DFT results

With DFT-r2SCAN, we obtain for Ni12Sn3Te2 [I-4m2] a ρ of 9.01 g/cc, an energy above the convex hull of competing phases of 57 meV per atom, a cohesive energy per atom of 4.23 eV atom⁻¹ and a N(EF) of 0.40 per eV per atom.

With DFT-r2SCAN, we obtain for KCu2O4 [Cmmm] a ρ of 3.57 g/cc, a cohesive energy per atom of 3.62 eV atom⁻¹ and a N(EF) of 0.382 per eV per atom.

With DFT-r2SCAN, we obtain for NiTa3S6 [P6322] a ρ of 7.61 g/cc, an energy above the convex hull of competing phases of -10 meV per atom, a cohesive energy per atom of 5.78 eV atom⁻¹ and a N(EF) of 0.25 per eV per atom.

Calculations on TbTh2Al6 [P6/mmm] with DFT-r2SCAN yield a ρ of 6.47 g/cc and a N(EF) of 0.205 per eV per atom.